{"compound": "Ag₂CuPS₄", "space_group": "No. 39", "method": "r2SCAN meta-GGA", "hole conductivity effective mass (directional harmonic mean) [m_e]": 0.958}
{"compound": "La₄Se₃SO₄", "space_group": "No. 8", "method": "r2SCAN meta-GGA", "remark": "doubtful", "hole conductivity effective mass (directional harmonic mean) [m_e]": 0.641}
{"compound": "Sb₂S₂Te", "space_group": "No. 160", "system": "ultrathin sheet, 1 layer thick", "method": "HISS", "remark": "doubtful", "hole conductivity effective mass (directional harmonic mean) [m_e]": 0.331}
{"compound": "Mg₂Pb₂TeSSe₂", "space_group": "No. 2", "method": "HSE06 hybrid DFT", "hole conductivity effective mass (directional harmonic mean) [m_e]": 0.708, "mixing energy relative to MgPbSSe and MgPbTeSe in the C2/m structure [meV atom⁻¹]": 27.07}
{"compound": "CaYCuTe₃", "space_group": "No. 11", "method": "r2SCAN+rVV10+SOC", "hole conductivity effective mass (directional harmonic mean) [m_e]": 0.444}
{"compound": "MgCd3Zn2Te5Se", "space_group": "Cm", "method": "r2SCAN meta-GGA", "hole conductivity effective mass (directional harmonic mean) [m_e]": 0.304, "mixing energy relative to MgCd₃Zn₂Se₆ and MgCd₃Zn₂Te₆ in the Cm structure [meV atom⁻¹]": 23.58}
{"compound": "AcLaTl₂TeSe₃", "space_group": "No. 6", "method": "DFT (PBEsol)", "hole conductivity effective mass (directional harmonic mean) [m_e]": 0.314, "G_Hill [GPa]": 18.29, "Young's modulus E in the Hill approximation [GPa]": 46.87, "maximum phonon frequency at Γ (simulation cell) [cm-1]": 143.7, "mixing energy relative to AcLaTl₂Se₄ and AcLaTl₂Te₄ in the P2/m structure [meV atom⁻¹]": 2.744, "VRH Poisson's ratio": 0.281}
{"compound": "PbAt₂", "space_group": "No. 166", "system": "ultrathin sheet, 1 layer thick", "method": "TASK", "hole conductivity effective mass (directional harmonic mean) [m_e]": 1.126}
{"compound": "Be₃SeS₂", "space_group": "No. 12", "method": "SOGGA11", "hole conductivity effective mass (directional harmonic mean) [m_e]": 0.605}
{"compound": "Ag₂SiSSe₂", "space_group": "No. 36", "method": "DFT (PBEsol)", "hole conductivity effective mass (directional harmonic mean) [m_e]": 0.764}
{"compound": "Ga₂TeSe", "space_group": "No. 62", "method": "TASK", "hole conductivity effective mass (directional harmonic mean) [m_e]": 0.393}
{"compound": "CuC₄N₃", "space_group": "No. 46", "method": "rev-vdW-DF2", "remark": "doubtful", "hole conductivity effective mass (directional harmonic mean) [m_e]": 1.484}